{"compound": "RhAl", "space_group": "Pm-3m", "system": "interstitial I, under 1 bar each of HI and H2, if no compound forms", "method": "r²SCAN", "remark": "not checked against measurements; the small cell strains the interstitial, raising its energy", "log10 of the iodine solubility (atoms per host atom) at 100 °C": -175.9, "log10 of the iodine solubility (atoms per host atom) at 400 °C": -99.8, "log10 of the iodine solubility (atoms per host atom) at 800 °C": -64.4}
{"compound": "titanium disilicide", "space_group": "No. 63", "system": "iodine in an interstitial position, I on the Si site with the host atom pushed off it, p(I2) = 1 bar, assuming no compound formation", "method": "r2SCAN+rVV10 on rescaled r2SCAN geometries", "remark": "not checked against measurements; the lowest interstitial has a host atom off its site, which may take a high barrier to reach; the small cell strains the interstitial, raising its energy", "log10 of the iodine solubility (atoms per host atom) at 100 °C": -121.1, "log10 of the iodine solubility (atoms per host atom) at 400 °C": -69.4, "log10 of the iodine solubility (atoms per host atom) at 800 °C": -45.4}